First-principles data

formula  space group  case  method  result  experiment
tin(IV) sulfide  No. 166  +0.8% biaxial strain in the (0001) plane  r²SCAN+D3(BJ)  lattice constant a 3.689 Å; lattice constant c 53.28 Å; density 4.353 g/cm³; mean distance to the nearest neighbour 2.577 Å; shortest distance from Sn to its first shell of neighbours 2.577 Å; longest distance from Sn to its first shell of neighbours 2.577 Å  unstrained SnS2 (hexagonal, P-3m1): density = 4.5 g/cm³; unstrained SnS2 (rhombohedral R-3m): a = 3.64, c = 53 Å
HfV₂Rh₉  No. 164  +0.8% biaxial strain in the (0001) plane  r²SCAN  lattice constant a 5.452 Å; lattice constant c 6.587 Å; density 11.81 g/cm³; mean distance to the nearest neighbour 2.661 Å; shortest distance from V to its first shell of neighbours 2.659 Å; longest distance from V to its first shell of neighbours 2.727 Å  -
Mg2Co3Ga  R-3m  -  r²SCAN  lattice constant a 4.897 Å; lattice constant c 12.06 Å; density 5.870 g/cm³; mean distance to the nearest neighbour 2.583 Å; shortest distance from Ga to its first shell of neighbours 2.458 Å; longest distance from Ga to its first shell of neighbours 2.458 Å  -
AgBS₂  No. 15  -1% biaxial strain in the (001) plane  HSE06+D3  lattice constant a 7.435 Å; lattice constant b 9.022 Å; lattice constant c 5.188 Å; density 3.893 g/cm³; mean distance to the nearest neighbour 2.034 Å; shortest distance from Ag to its first shell of neighbours 2.409 Å  -
Ag₆In  No. 12  -  r²SCAN  lattice constant a 9.225 Å; lattice constant b 4.172 Å; lattice constant c 6.582 Å; density 10.10 g/cm³; mean distance to the nearest neighbour 2.895 Å; β of the conventional cell 98.45 °  -
Sc3ZnIn2  P4/mmm  -  r²SCAN  lattice constant a 3.402 Å; lattice constant c 10.88 Å; density 5.670 g/cm³; mean distance to the nearest neighbour 2.981 Å; mean distance from In to its 14 nearest neighbours 3.258 Å  -
InGaAlAs₃  No. 156  -1.5% uniaxial strain along [0001]  r²SCAN  lattice constant a 4.123 Å; lattice constant c 9.956 Å; density 4.943 g/cm³; mean distance to the nearest neighbour 2.469 Å; shortest distance from In to its first shell of neighbours 2.573 Å; longest distance from In to its first shell of neighbours 2.614 Å  -
Cu₃Au₂Sn  No. 12  -1% biaxial strain in the (010) plane  r²SCAN  lattice constant a 8.814 Å; lattice constant b 3.532 Å; lattice constant c 6.364 Å; density 12.52 g/cm³; mean distance to the nearest neighbour 2.628 Å; shortest distance from Au to its first shell of neighbours 2.621 Å  -